Task: estimate the r²SCAN ΔSCF on r²SCAN+rVV10 geometries result for a surface Pt atom (bonded to H and 9 Pt, and to 2 B of the adsorbate; 0.2 Å above the adsorbate-free surface's top heavy atom) beside reacted B2H6 (split into B2H3 (on Pt) and 3 × H (on Pt)) on bare Pt(111) (coverage 0.94 per nm²) (remark: its lab check passed, but had no case like this; other products may be lower).
Answer: Pt 4f7/2 BE (vs. EF, one-point calibration to experiment) 72.10 eV, Pt 4f7/2 core-level shift with respect to the substrate line 1.04 eV, Pt 4f7/2 CLS in the initial-state approximation, relative to the substrate peak 0.53 eV and final-state (screening) contribution to the Pt 4f7/2 binding energy shift from the substrate line 0.51 eV

Task: estimate the HISS result for interstitial B near the interface of SiO2 on Si3N4 (1.1 Å into the amorphous Si3N4 from interface 2, bonded to 1 N + 2 O at charge +3, bonded to 1 N + 1 O + 1 Si at charge -1) (remark: one site in one model; includes a wider rearrangement of the stack; not converged with the cell's size; the same calculation in HSE06 missed its lab check).
Answer: effective correlation energy U for defect charge q = 0 -1.55 eV

Task: estimate the r²SCAN+rVV10 with HSE06 band edges result for Ag on Bi's site in rhombohedral Bi2Te3 (R-3m) (remark: spin-orbit coupling matters here, and is left out; less sure for a partly filled d or f shell; this method missed its lab check).
Answer: (−/2−) double acceptor level above the valence band 0.05 eV and (−/2−) double acceptor level below the conduction band 0.79 eV

Q: What does DFT (r2SCAN) give for zirconium oxide (P2₁/c, monoclinic) (baddeleyite structure, a < b < c, β = 99°, (110)[001̄] shear, all other stress components relaxed)?
A: The ΔV/V0 at shear strain γ = 1.4% is 0.1 %, the ΔV/V0 at shear strain γ = 3.5% is 0.3 %, the ΔV/V0 at shear strain γ = 7% is 0.6 %, the ΔV/V0 at shear strain γ = 8.8% is 0.9 %, the ΔV/V0 at shear strain γ = 10.5% is 1.3 % and the ΔV/V0 at shear strain γ = 11% is 1.4 %.

Q: What does PBEsol on HSE06 geometries give for the Mg_{Ti}-V_{O} complex in rutile (titania) (charge -1, spin 1/2, about C1 symmetry, nucleus: Ti with 6 O at 1.91 to 2.03 Å, 3.53 Å from the atom with the most spin, mean of 2 alike) (remark: not checked against measurements)?
A: The nuclear quadrupole coupling constant CQ of ⁴⁷Ti is -11.9 MHz.

Q: What does HSE06-D3(BJ)//r²SCAN+rVV10 with a ωB97M-V cluster correction give for the etch step (*Ge)SiBr3 + H2O(g) → *GeH + SiBr3(OH)(g) (H2O breaking the last Si-Ge back bond) on H-terminated Ge(111) (one H per surface Ge atom) (simulation box with 1.25 nm² in-plane area) (remark: r2SCAN+rVV10 missed its lab check on barriers)?
A: The Ea (from the adsorbed state) is 1.86 eV, the transition state energy ETS referenced to the free reactants is 1.66 eV, the backward activation energy Ea,b (adsorbed products as reference) is 2.30 eV and the overall activation energy (maximum energy rise from any state to any later state, desorption included) is 1.86 eV.

Q: What does r²SCAN+rVV10 give for the reaction MgCp2 → Mg(C5H5)* + C5H5* (dissociative adsorption) on clean monoclinic HfO₂ (1̄11) surface (simulation box cross-sectional area: 1.31 nm2) (remark: not checked against measurements)?
A: The binding energy of the reactant to the surface (negative if bound) is -1.08 eV, the energy change on forming the product from the separated reactants is -2.07 eV and the reaction energy from the separated reactants to the product, at the best site found is -2.30 eV.

Task: estimate the ωB97M-V/SMD//B3LYP-D4 result for the aqueous cleavage of the Ge-H bond of GeH3-H by F⁻ with NH4⁺ (3 additional explicit water molecules, 1 M preassociated etchant, direct pathway without adduct formation) (remark: this method missed its lab check).
Answer: ΔEel(separated reactants → reactant complex) -16.2 kJ/mol, electronic energy of the transition state relative to the separated reactants (Ge-F forms, Ge-H breaks and H transfer) 110.5 kJ/mol and relative electronic energy of the product complex (separated reactants set to zero) 16.6 kJ/mol

Q: What does DFT (r2SCAN) give for a Wᵢ center in wurtzite gallium(III) nitride (charge 0, atom: Ga with 3 N at 1.90 to 2.43 Å and 1 W at 2.31 Å, 2.3 Å from the defect) (remark: metastable, as the same atoms form a lower defect)?
A: The ground-state Bader charge of Ga is 1.10 e and the Ga Bader charge variation ΔQ with respect to the perfect lattice is -0.51 e.

Task: estimate the DFT (r2SCAN) result for an O atom (bonded to 3 In; 2.59 Å from the defect) at interstitial H (charge +1; as a hydroxyl; nearest metals In at 2.5 Å, Ga at 2.6 Å, In at 2.7 Å, In at 2.7 Å and In at 2.7 Å) in amorphous In-Ga-Zn oxide (In:Ga:Zn = 3:1:1) (remark: such values missed their lab check; a learned potential made the glass).
Answer: ¹⁷O NMR quadrupolar coupling parameter C_Q 6.60 MHz and quadrupolar asymmetry parameter ηQ 0.20

Task: estimate the PBEsol on HSE06 geometries result for Se on Si's site next to Se on Si's site in diamond cubic Si (Fd-3m) (charge +1, spin 1/2, about D3d symmetry) (remark: probably depends on the cell's size; sensitive to the k-mesh).
Answer: total net spin on selenium atoms 0.04 electrons and total net spin on silicon atoms 0.96 electrons

Q: What does transition-state theory on HSE06-D3(BJ)//r²SCAN+rVV10 give for the etch step (*N)3SiF + HF(g) + NH3(g) → (*N)2SiF2 + *NH + NH3(g) (HF breaking the Si-N back bond, with NH3 as the proton's relay) on (101̄0) surface of β-Si₃N₄ terminated by NH₂ (4.5 nm⁻²) and NH (4.5 nm⁻²) (simulation box with 1.32 nm² in-plane area) (remark: r2SCAN+rVV10 missed its lab check on barriers)?
A: The log10 k (k in s⁻¹, reaction from the adsorbed state, 25 °C) is -10.7, the log10 k (k in s⁻¹, reaction from the adsorbed state, 250 °C) is -1.0 and the log10 k (k in s⁻¹, reaction from the adsorbed state, 600 °C) is 4.2.

Task: estimate the ωB97M-V/SMD//B3LYP-D4 result for the aqueous-phase reaction in which the HO₂⁻ anion oxidizes the Si-H bond of a SiH(SiH₃)₂-H cluster used to model silicon (1 M etchant solution, multistep oxidation mechanism, no additional H₂O modeled explicitly) (remark: this method missed its lab check; in ωB97M-V/SMD it lies below a neighboring minimum, so is no barrier from that side; with so few waters the separated reactants lie too high, so the etchant seems too reactive).
Answer: Gibbs energy of activation Δ‡G for TS1 measured from the isolated reactants (formation of the Si-O bond, 25 °C) 21.9 kJ/mol

Task: estimate the LDA on r²SCAN+rVV10 geometries result for a shorted capacitor of tetragonal (P4mm) PbZr0.5Ti0.5O3 (001) between Pd(001) electrodes (16 cation planes thick, ending in (Zr,Ti)O2 below and PbO above, ordered alloy, fcc Pd strained to fit the film, single domain, at the bottom electrode) (remark: the same calculation in r2SCAN+rVV10 missed its lab check; sensitive to the k-mesh; sensitive to spin; an interface reacted; includes any change in the interface's bonding).
Answer: electron barrier change ΔΦn upon polarization switching (away from the electrode minus toward it) 1.15 eV

Task: estimate the BEEF-vdW on rescaled rev-vdW-DF2 geometries result for Si-terminated hexagonal MoSi₂(101̄1) with one Mo atom 1.7 Å below the surface replaced by Rh (remark: the same calculation in rev-vdW-DF2 missed its lab check on pure metals).
Answer: E_sub (Rh replacing Mo, solid Rh and Mo as references) -0.08 eV and impurity segregation energy, E(this site) − E(same site type 4.6 Å deep) -0.48 eV

Q: What does LAK on r²SCAN geometries give for an O atom (bonded to 2 Ga at 1.76 to 1.77 Å) in amorphous In-Ga-O with In:Ga = 1:2 (defect-free, melt-quenched sample 7) (remark: such values missed their lab check; a learned potential made the glass)?
A: The ¹⁷O NMR quadrupolar coupling parameter C_Q is -6.40 MHz.